Calculated properties

[PBEsol on HSE06 geometries] cubic indium oxide, nitrogen substituting for oxygen next to nitrogen substituting for oxygen, charge +3, spin 1/2, about C1 symmetry, nucleus: In with 5 O at 2.09 to 2.20 Å and 1 N at 2.45 Å, 3.25 Å from the atom with the most spin: e²Qq/h of ¹¹⁵In = 159 MHz, ∫(ρ↑ − ρ↓) dV over the atom's Voronoi cell = 0.031 electrons
[HSE06] IGZO in P2/m, zinc-on-gallium antisite defect, Ga and Zn ordered in rows, charge +1, spin 1, about Cs symmetry, nucleus: In with 6 O at 2.16 to 2.23 Å, 4.68 Å from the atom with the most spin: e²Qq/h of ¹¹⁵In = 195 MHz, η = 0.45, ∫(ρ↑ − ρ↓) dV over the atom's Voronoi cell = -0.001 electrons, atomic s spin population ρs (PAW sphere) = -0.001 electrons, d contribution to the site's PAW-sphere spin magnetisation = 0.001 electrons